First-principles data

Crystal & Method & Remark & Thermochemical threshold Eth(0 K) [eV] \\
\hline
gas-phase dissociative ionization e⁻ + Zr(NMe2)2 → Zr(NMe2) + NMe2⁺ (rearranged) + 2 e⁻ & ωB97M-V//ωB97X-D3(BJ) & not checked against measurements; a ground state's spin is unsure; spin-contaminated & 9.51 \\